[scalar-relativistic r2SCAN] free pair of neutral iron and zirconium atoms, best candidate found for the electronic ground state: E(next) − E(lowest) for the electron configurations found at R = 0.4 Å = 0.86 eV, E(next) − E(lowest) for the electron configurations found at R = 0.45 Å = 0.01 eV, E(next) − E(lowest) for the electron configurations found at R = 0.5 Å = 0.75 eV, E(next) − E(lowest) for the electron configurations found at R = 0.6 Å = 0.24 eV, E(next) − E(lowest) for the electron configurations found at R = 1.1 Å = 0.87 eV, E(next) − E(lowest) for the electron configurations found at R = 1.2 Å = 0.76 eV
[BEEF-vdW on rescaled rev-vdW-DF2 geometries] Mo(321) (stepped surface) with W on one top-plane Mo site (remark: the same calculation in rev-vdW-DF2 missed its lab check on pure metals): substitutional energy of W at the Mo site (μ_W and μ_Mo from the pure solids) = 0.37 eV, impurity segregation energy, E(this site) − E(same site type 4.0 Å deep) = 0.35 eV